Computed values

| compound | symmetry | case | functional | theoretical E$_{g}$ (direct) [eV] |
|---|---|---|---|---|
| Cl1 O1 Sc1 | No. 59 | - | HSE06+D3 | 6.031 |
| RuAsSe | P21/c | (110) surface, 8.2 Å film | r²SCAN | 0.430 |